Simulation summary

Within r2SCAN, Ni2B (dinickel boride) in No. 140 is found to have a vibrational free energy (50 K) of 57 meV/atom, a vibrational free energy (100 K) of 56 meV/atom, a vibrational free energy (200 K) of 47 meV/atom, a vibrational free energy (298 K) of 30 meV/atom, a vibrational free energy (600 K) of -61 meV/atom and a vibrational free energy (1000 K) of -239 meV/atom.
As2NiO4 in No. 135 was studied in r2SCAN+U, where its vibrational free energy (50 K) equals 65 meV/atom, its vibrational free energy (100 K) equals 63 meV/atom, its vibrational free energy (200 K) equals 53 meV/atom, its vibrational free energy (298 K) equals 35 meV/atom, its vibrational free energy (600 K) equals -55 meV/atom and its vibrational free energy (1000 K) equals -230 meV/atom.
LaP4Ru4Y in No. 123 was studied in r2SCAN, where its vibrational free energy (50 K) equals 42 meV/atom, its vibrational free energy (100 K) equals 40 meV/atom, its vibrational free energy (200 K) equals 25 meV/atom, its vibrational free energy (298 K) equals 1 meV/atom, its vibrational free energy (600 K) equals -113 meV/atom and its vibrational free energy (1000 K) equals -322 meV/atom.
Within r2SCAN, F2Se3SnSr2 in No. 62 is found to have a vibrational free energy (50 K) of 27 meV/atom, a vibrational free energy (100 K) of 23 meV/atom, a vibrational free energy (200 K) of 1 meV/atom, a vibrational free energy (298 K) of -32 meV/atom, a vibrational free energy (600 K) of -177 meV/atom and a vibrational free energy (1000 K) of -428 meV/atom.